First-principles data

[PBEsol] Al4CrC4 in P21/m: volume = 10.8 Å³/atom
[r2SCAN+DMFT at 600 K with a fixed double counting, paramagnetic] Nd3Tb3CrBiTe in P-6, double counting: fixed, bands: r2scan, kelvin: 600 (remark: 4f levels left out; 4f moments left out): paramagnet's gap by DMFT = 0.0 eV, mass enhancement by DMFT = 1.24, electronic heat capacity coefficient γ by DMFT, per formula unit = 27.0 mJ/(mol K²), paramagnet's largest lasting local moment along one axis by DMFT = 1.12 μB, largest instantaneous local moment along one axis by DMFT = 2.50 μB